{"compound": "TaMo3S5Te3", "space_group": "#6", "system": "+0.8% uniaxial strain along [100]", "method": "MS2", "D(E) averaged from about 0.4 eV below to about 0.4 eV above EF [states/eV per atom]": 0.300}
{"compound": "Na2Mn2PAs", "space_group": "#99", "system": "spins alternating (001) planes", "method": "PBEsol", "D(E) averaged from about 0.4 eV below to about 0.4 eV above EF [states/eV per atom]": 0.555, "largest local magnetic moment (spin contribution) [Bohr magnetons]": 1.615, "energy difference ΔE with respect to the ferromagnetically initialised state [meV per Mn atom]": -12.40}